{"formula": "KRaPS4", "sg": "No. 62", "xc": "r2SCAN+rVV10", "average volume per atom [Å3/atom]": 29.0}
{"formula": "C4H6CuO5", "sg": "No. 31", "xc": "r2SCAN+rVV10", "average volume per atom [Å3/atom]": 8.7}
{"formula": "Tb3Ga2", "sg": "No. 140", "xc": "r2SCAN", "average volume per atom [Å3/atom]": 25.2}
{"formula": "Sr3Ag4Sn4", "sg": "Immm", "xc": "r2SCAN", "average volume per atom [Å3/atom]": 27.5}
{"formula": "Rb2CdCr2O8·2H2O", "sg": "P-1", "xc": "r2SCAN", "average volume per atom [Å3/atom]": 13.8}
{"formula": "Cs5CdNi4F15", "sg": "No. 194", "xc": "r2SCAN+U", "average volume per atom [Å3/atom]": 16.9}
{"formula": "Mg2Mn3ScS8", "sg": "No. 12", "xc": "r2SCAN", "average volume per atom [Å3/atom]": 19.9}
{"formula": "C30H22Cl2CuN2O12", "sg": "No. 2", "xc": "r2SCAN+rVV10", "average volume per atom [Å3/atom]": 9.8}
{"formula": "NaBC", "sg": "P-6m2", "xc": "r2SCAN", "average volume per atom [Å3/atom]": 9.5}
{"formula": "RhVO4", "sg": "Cmmm", "xc": "r2SCAN", "average volume per atom [Å3/atom]": 10.0}
{"formula": "MgHgS2", "sg": "No. 8", "xc": "r2SCAN", "average volume per atom [Å3/atom]": 22.2}
{"formula": "K2Ga2As2O", "sg": "No. 12", "xc": "r2SCAN", "average volume per atom [Å3/atom]": 22.7}
{"formula": "RbAgHgCl4", "sg": "No. 11", "xc": "r2SCAN+rVV10", "average volume per atom [Å3/atom]": 27.7}
{"formula": "FeSiB", "sg": "No. 12", "xc": "r2SCAN", "average volume per atom [Å3/atom]": 10.0}
{"formula": "V5Cr6Al", "sg": "No. 71", "xc": "r2SCAN", "average volume per atom [Å3/atom]": 13.2}
{"formula": "Ti2VIr2CuAl2", "sg": "No. 115", "xc": "r2SCAN", "average volume per atom [Å3/atom]": 14.2}